DFT results

Al<sub>4</sub>Y<sub>5</sub>La (P4/mmm), (1 1 0) surface, 7.5 Å film / PBEsol (remark: doubtful: the cell's symmetry or starting geometry may have kept it from a lower structure) / mean density of states in a window of roughly ±0.2 eV centred on E<sub>F</sub> 1.192 states/eV per atom
Ni<sub>3</sub>Pt (R-3m), (10-10) surface, 5.3 Å film / PBEsol / mean density of states in a window of roughly ±0.2 eV centred on E<sub>F</sub> 1.729 states/eV per atom / spin polarisation of the electronic states near the Fermi level -71.29 % / largest on-site spin moment 0.856 μB
NiZrGe (P6<sub>3</sub>mc) / HSEsol / mean density of states in a window of roughly ±0.2 eV centred on E<sub>F</sub> 0.207 states/eV per atom
AuPtCa<sub>4</sub> (C2/c), (0 0 1) surface, 5.5 Å film / HSE06 / mean density of states in a window of roughly ±0.2 eV centred on E<sub>F</sub> 0.542 states/eV per atom
PtCoSe<sub>4</sub> (P2/m), freestanding sheet, 3 layers / r2SCAN / mean density of states in a window of roughly ±0.2 eV centred on E<sub>F</sub> 0.459 states/eV per atom
CdZr (P4/nmm), (1 0 1) surface, 8.7 Å film / HSE06 / mean density of states in a window of roughly ±0.2 eV centred on E<sub>F</sub> 0.716 states/eV per atom
Rh<sub>3</sub>Ir (Pmmm), (1 1 0) surface, 8.8 Å film / HSE06 (remark: doubtful) / mean density of states in a window of roughly ±0.2 eV centred on E<sub>F</sub> 0.901 states/eV per atom
MoRh4 (I4/m), (110) surface, 8.5 Å film / HSE06 / mean density of states in a window of roughly ±0.2 eV centred on E<sub>F</sub> 0.778 states/eV per atom
Ni<sub>2</sub>ScSb (Fm-3m), (1 1 0) surface, 8.7 Å film / r2SCAN (remark: doubtful) / mean density of states in a window of roughly ±0.2 eV centred on E<sub>F</sub> 0.491 states/eV per atom
NbZrHf<sub>2</sub>N<sub>3</sub> (R3m), (11-20) surface, 4.8 Å film / LDA / mean density of states in a window of roughly ±0.2 eV centred on E<sub>F</sub> 0.706 states/eV per atom
Ba2Pt2Al (R-3m), (11-20) surface, 8.7 Å film / PBEsol / mean density of states in a window of roughly ±0.2 eV centred on E<sub>F</sub> 0.765 states/eV per atom
Nb<sub>2</sub>CSe<sub>2</sub> (R-3m), freestanding sheet, 3 layers / HSE12s / mean density of states in a window of roughly ±0.2 eV centred on E<sub>F</sub> 0.200 states/eV per atom